DFT results

Q: What does PET-OMAD-S (machine-learned potential) give for chalcopyrite ZnSiSb2?
A: The lowest optical phonon at the zone centre (negative if imaginary) is 60.73 cm⁻¹.

Q: What does r2SCAN meta-GGA give for neutral Va_{Ga} (site 1 of 3) in ordered In0.2Ga0.6Al0.2N (R3m) (40-atom cell)?
A: The mean outward shift of the defect site's first shell of neighbours is 0.217 Å and the largest shift of a host atom is 0.247 Å.

Task: estimate the r2SCAN meta-GGA result for the (110) surface of Y5SbBi4 (I4/m) (13.9 Å film).
Answer: density of states within about 0.2 eV of the Fermi level 0.078 states/eV per atom

Q: What does GGA-PBEsol give for Rh4Ni3PtGe4 (P-43m)?
A: The density of states within about 0.4 eV of the Fermi level is 0.461 states/eV per atom, the shear modulus (Hill average) is 58.76 GPa, the Young's modulus (Hill average) is 160.1 GPa, the highest zone-centre vibration of the computed cell is 299.5 cm⁻¹, the energy of mixing from RhPtGe and RhNiGe in the F-43m structure is 10.62 meV/atom and the Poisson's ratio (Hill average) is 0.362.

Task: estimate the MACE-MPA-0 (machine-learned potential) result for Mn2Ag2AlS6 (C2/m) (remark: without LO-TO splitting).
Answer: highest zone-center phonon 355 cm-1

Q: What does HSE03 give for P substituting for As (9-fold site) in CaRh6As4 (P-6m2) (1 in 12)?
A: The density of states within about 0.4 eV of the Fermi level is 0.370 states/eV per atom.

Q: What does r2SCAN meta-GGA give for Mo_{Ta} in ordered Ta0.5Nb0.5W3 (P4/mmm) (1 in 4)?
A: The substitution energy is 0.2 eV.

Q: What does SCAN+rVV10 give for a neutral K vacancy (site 2 of 2) in RbK2LaI6 (R3) (30-atom cell, from the pure elements) (remark: doubtful: it includes the strain energy of another functional's geometry)?
A: The formation energy is 4.7 eV.

Q: What does GGA-PBEsol give for neutral Va_{Zn} (14-fold site) in Pd4Zn2GaSn (P4/mmm) (32-atom cell, from the pure elements)?
A: The formation energy is 0.7 eV.

Q: What does HISS give for TaMoSi (P-62m)?
A: The density of states within about 0.4 eV of the Fermi level is 0.253 states/eV per atom.

Q: What does r2SCAN+D3(BJ) give for In7GaTe3Se5 (P3m1)?
A: The lattice constant a is 4.103 Å and the lattice constant c is 34.38 Å.

Q: What does GGA-PBEsol give for Y4Au3Zn (P4/mmm)?
A: The formation energy is -0.7 eV/atom.

Task: estimate the r2SCAN meta-GGA result for Sb_{Si} (site 5 of 5) in Nb3Si5C8 (P3m1) (6.67% Sb).
Answer: lattice constant a 3.197 Å, lattice constant c 21.80 Å, mean distance from the doped site to its 4 nearest neighbours 2.209 Å and change in volume per atom 1.901 %

Task: estimate the DFT-LDA result for Hf2TaSe3Te3 (P3m1).
Answer: density of states within about 0.4 eV of the Fermi level 0.372 states/eV per atom

Q: What does rVV10 give for In substituting for Ge (next to 1 Ge and 3 P) in Ge3AsP2 (C2/m) (1 in 18) (remark: doubtful)?
A: The net spin moment of the cell is 0.496 μB and the largest spin moment on one atom is 0.039 μB.

Task: estimate the r2SCAN meta-GGA result for In3GaAl2P6 (C222).
Answer: hole mass (harmonic mean over directions) 0.259 m_e and median energy of the optical transitions 4.731 eV

Task: estimate the DFT-LDA result for TaSn2S4Se2 (P-3m1).
Answer: density of states within about 0.4 eV of the Fermi level 0.259 states/eV per atom

Task: estimate the optB86b-vdW result for a neutral Se-on-Te antisite (site 1 of 3) in Pt3SSe2Te3 (Cm) (27-atom cell, from the pure elements) (remark: doubtful: it includes the strain energy of another functional's geometry).
Answer: formation energy 0.0 eV

Q: What does r2SCAN meta-GGA give for Be_{Au} in L12 AuCu3 (Pm-3m) (1 in 8) (remark: doubtful)?
A: The density of states within about 0.4 eV of the Fermi level is 0.295 states/eV per atom.

Q: What does GGA-PBEsol give for Nb4Ru8Li3In (Pm-3m)?
A: The computed band gap is 0.0 eV.

Task: estimate the GGA-PBEsol result for neutral Va_{As} (site 5 of 7) in ordered InP0.125As0.875 (Pm) (32-atom cell, from the pure elements).
Answer: formation energy 2.2 eV

Task: estimate the GGA-PBEsol result for neutral Pd_{Rh} in MgRh2PdB (P4/mmm) (30-atom cell).
Answer: density of states within about 0.4 eV of the Fermi level 0.702 states/eV per atom

Task: estimate the HSE06 hybrid DFT result for Mo_{Ir} in tetragonal VIr (1 in 16).
Answer: density of states within about 0.4 eV of the Fermi level 0.521 states/eV per atom

Task: estimate the r2SCAN meta-GGA result for YURh4B4C2 (Cmmm).
Answer: density of states within about 0.4 eV of the Fermi level 0.483 states/eV per atom, spin polarisation near the Fermi level 45.26 % and largest spin moment on one atom 1.867 μB

Q: What does optB88-vdW give for neutral Va_{Au} (next to 2 Au, 6 Ni and 4 Sn) in Ni3Au2CuSn2 (Pm) (32-atom cell)?
A: The density of states within about 0.4 eV of the Fermi level is 0.587 states/eV per atom.

Q: What does GGA-PBEsol give for the (311) surface of Fe3Ge (Pm-3m) (5.4 Å film)?
A: The magnetic moment is 1.7 μB/atom.

Q: What does rVV10 give for Cl_{Se} (site 2 of 4) in 6R-TaSe2 (1 in 16)?
A: The substitution energy is -0.9 eV.

Task: estimate the r2SCAN meta-GGA result for the (010) surface of La6Co2N (C2/m) (3.8 Å film) (remark: doubtful: it includes the strain energy of another functional's geometry).
Answer: surface energy 0.7 J/m2

Task: estimate the MVS result for neutral Va_{Na} (site 2 of 2) in KNa2ScBr6 (R3) (40-atom cell).
Answer: computed widest gap near the Fermi level 3.965 eV and computed gap between filled and empty levels 0.000 eV

Q: What does HSE06 hybrid DFT give for the (111) surface of Hf2Rh6C (Fm-3m) (4.6 Å film) (remark: doubtful: it includes the strain energy of another functional's geometry)?
A: The surface energy is 2.4 J/m2.

Q: What does HSE06+D3(BJ) give for Sb substituting for S in 1T-NbS2 (P-3m1) (1 in 18)?
A: The substitution energy is 1.8 eV.

Q: What does GGA-PBEsol give for BaVO2H (Pmmm)?
A: The lattice constant a is 3.914 Å, the lattice constant b is 3.924 Å and the lattice constant c is 3.928 Å.